Calculated properties

Q: What does PBEsol give for Cs₄KClI₄ [Immm]?
A: The average high-frequency dielectric constant is 2.808 and the orientationally averaged refractive index in the long-wavelength limit is 1.676.

Task: estimate the PBEsol result for ordered CdS₀.₂₅Se₀.₇₅ [Pm] (+0.8% biaxial strain in the (001) plane).
Answer: V/N 27 Å3/atom